Simulation summary

ωB97M-V/SMD//B3LYP-D4 predicts that the third intermediate in the aqueous cleavage of the Si-O bond of Si(OH)F2-OSiH3 (a cluster model of SiO2) by water (1 further explicit water, in pure water, associative path; at this point: adduct) has a Wiberg index of the scissile Si–O bond to the leaving group of 0.38, a central Si atomic charge (IAO) of 1.98 e and a q_IAO(leaving O) of -0.84 e.
PBEsol ΔSCF on r2SCAN+rVV10 geometries predicts that a surface Co atom (bonded to 9 Co, and to Mo of the adsorbate; 0.1 Å below the adsorbate-free surface's top heavy atom) beside the adsorbed product of the step MoO2Cl2 → MoO2Cl* + Cl* on adsorbate-free Co (0001) facet (areal coverage of 1.19 per square nanometer) (remark: its lab check passed, but had no case like this; the product may have lower forms; about the mean of a spin-split line) has a Co 2p3/2 core-level shift with respect to the substrate line of 0.15 eV.
r2SCAN+rVV10 gives a C atom (in C5HF6O2; bonded to O and 2 C; one of 2 alike) of reacted hexafluoroacetylacetone (enol) (split into C5HF6O2 (on Hf) and H (on O)) on fluorinated (001) surface of monoclinic HfO2 with a bridging F coverage of 7.6 nm⁻² (areal coverage of 0.95 per square nanometer) (remark: one of several forms of this termination; the surface is metastable, as it has a lower form; other products may be lower) an internuclear distance of the carbon-oxygen bond of 1.26 Å, a smallest bonded C–C distance of 1.39 Å, a longest C-C bond distance of 1.54 Å and a height above the topmost non-hydrogen atom of the adsorbate-free surface of 2.1 Å.
transition-state theory with Eckart tunneling on ωB97M-V//ωB97X-D3(BJ) predicts that the gas-phase reaction Ru(C2H5)Cp(CO)2 + cyclo[OSiH2OSiH2OSiH2OSiH2] → Ru(OSiH2OSiH2OSiH2OSiH2CH2CH3)Cp(CO)2 (second reactant: a molecular model of a siloxane ring of four Si; surface modeled: silica) (remark: not checked against measurements) has a log10 of the reaction efficiency k/k_coll at 100 °C in the high-pressure limit of -38.6, a log10 of the reaction efficiency k/k_coll at 200 °C in the high-pressure limit of -32.0, a log10 of the reaction efficiency k/k_coll at 300 °C in the high-pressure limit of -27.7 and a log10 of the reaction efficiency k/k_coll at 400 °C in the high-pressure limit of -24.6.
hybrid DFT (HSE06) gives F on S's site in free-standing monolayer MoSSe (Janus 2H) (remark: such values missed their lab check) a (0/+) thermodynamic transition level above the valence band edge of 1.09 eV, a (0/+) thermodynamic transition level below the conduction band edge of 1.02 eV, an ε(+1/0) − E_vac of -4.98 eV, a (-/0) thermodynamic transition level above the valence band edge of 2.11 eV, a (-/0) thermodynamic transition level below the conduction band edge of 0.00 eV and an ε(0/-1) − E_vac of -3.96 eV.
r2SCAN + harmonic transition-state theory gives diffusion of interstitial P in CoAl (cobalt aluminide) (space group Pm-3m, cubic) (at 1 bar P2, assuming a dilute solution and no compound formation) (remark: not checked against measurements; run without spin, though r2SCAN would give the crystal moments; the small cell strains the interstitial, raising its energy; the small cell strains the saddle, raising its energy) a log₁₀ of the permeability Φ (atoms m⁻¹ s⁻¹) at 100 °C of -58.2, a log₁₀ of the permeability Φ (atoms m⁻¹ s⁻¹) at 400 °C of -24.5 and a log₁₀ of the permeability Φ (atoms m⁻¹ s⁻¹) at 800 °C of -8.8.
HISS predicts that magnesium substituting for hafnium near the interface of amorphous HfO2 on amorphous SiO2 (interface 2, depth 0.2 Å into a-SiO2, 7 oxygen neighbors) (remark: one site in one model; includes a wider rearrangement of the stack; involves a charge at which the stack's own anions bond to each other; not converged with the cell's size; the same calculation in HSE06 missed its lab check) has a spacing of the (q/q−1) and (q+1/q) charge transition levels, U_eff = ε(q/q−1) − ε(q+1/q), at q = -1 of -1.39 eV.
hybrid DFT (HSE06) gives the Ga_Mg-V_O complex in MgO (magnesium oxide) (space group Fm-3m, cubic) (charge-state-specific ground-state geometry) (remark: the supercell may bias an open shell's anisotropy; not checked against measurements) a lower bound over defect orientations of the formation energy change per unit tensile biaxial strain in the (001) plane, defect charge 0 of -138 meV/%, an upper bound over defect orientations of the formation energy change per unit tensile biaxial strain in the (001) plane, defect charge 0 of -82 meV/%, a strain sensitivity of the defect formation energy under [110] uniaxial tensile stress, signed minimum over orientations (q = 0) of -66 meV/% and a strain derivative of the defect formation energy for uniaxial stress along [110] (tensile strain positive), charge state 0, maximum over defect orientations of -39 meV/%.